## L10-ordered GaMn
r2SCAN+rVV10 results
remark: not the ground state; doubtful: it relaxed to a cell whose proportions differ from the given one's by over 8%
calculated band-gap energy: 0.0 eV

## TaHf (Pm-3m)
HSE06 results
remark: without LO-TO splitting
ω_max(Γ): 133 cm^-1

## Co4MoHf5 (P4/mmm), [100]–[001] shear strain: +4.5%
r2SCAN results
density of electronic states g(E) within roughly 0.2 eV on either side of the Fermi level: 0.576 states/eV per atom
spin polarisation near the Fermi level: 31.41 %
max. atomic spin moment ms: 1.414 μ_B
energy difference ΔE with respect to the unstrained lattice: 7.804 meV per atom
τ: 3.352 GPa

## C10H4F2O2S (Pnma), at p = 1.5 GPa
rVV10 results
CBM effective mass: 2.15 m_0

## Al4CoNb2 (Cm), spin-paired calculation
r2SCAN results
atomic volume: 15 A^3/atom

## silica (SiO2) (P1), -1% [100] uniaxial strain
HSE06 results
remark: doubtful
orientationally averaged effective hole mass (harmonic average): 4.409 m_0

## GaNiSe2 (P-4m2), at p = 1.5 GPa
r2SCAN results
(V − V0)/V0: -1.887 %

## AlMn2Si (I4/mmm), ferromagnetic
LDA results
magnetic moment: 0.9 μ_B/atom

## NbPbCaNaO6 (F-43m)
TASK results
remark: doubtful
orientationally averaged effective hole mass (harmonic average): 1.463 m_0

## Ti2Pb2O5 (P4/mmm)
LAK results
ΔHf: -2.4 eV per atom

## Pt2In (P63/mmc), +2% biaxial strain in the (0001) plane, other dimensions held
MS0 results
density of electronic states g(E) within roughly 0.2 eV on either side of the Fermi level: 0.379 states/eV per atom
energy difference ΔE with respect to the unstrained lattice: 20.04 meV per atom
average in-plane stress (tensile positive): 9.187 GPa

## ScNaS2 (P6_3/mmc)
PET-OMAD-S (machine-learned potential) results
stiffness matrix element C44: 20.55 GPa
isotropic Poisson ratio (VRH): 0.263
vL (polycrystal): 5.776 km/s
aggregate shear-wave velocity VS: 3.275 km/s
elastic Debye temperature θD: 400.3 K

## Sn2Ag2La (I4/mmm)
PBEsol results
atomic volume: 24 A^3/atom

## Al5Cu2NiRh2 (Cm)
optB86b-vdW results
remark: doubtful: it includes the strain energy of another functional's geometry
ΔHf: -0.5 eV per atom

## Sn2GeSi5 (Amm2)
TASK results
remark: doubtful
CBM effective mass: 0.27 m_0

## Zr4SnC2Sb (P-6m2), at 9 GPa
LDA results
density of electronic states g(E) within roughly 0.2 eV on either side of the Fermi level: 0.468 states/eV per atom